r²SCAN+U+rVV10 run on ordered MnI1.5Cl0.5 (space group C2/m, monoclinic) finished: average Mn Bader charge = 1.28 e, average I Bader charge = -0.60 e, average Cl Bader charge = -0.75 e
r²SCAN run on Ga3Ag6Ca2 (space group P-62m, hexagonal) finished: average Ca Bader charge = 1.42 e, average Ag Bader charge = -0.39 e, average Ga Bader charge = -0.16 e
r²SCAN+rVV10 run on Lu2Se3 (lutetium(III) selenide) (space group Fddd, orthorhombic) finished: average Lu Bader charge = 1.91 e, average Se Bader charge = -1.27 e
r²SCAN run on InCdZr2 (space group Cmmm, orthorhombic) finished: average Zr Bader charge = 0.90 e, average Cd Bader charge = -0.85 e, average In Bader charge = -0.95 e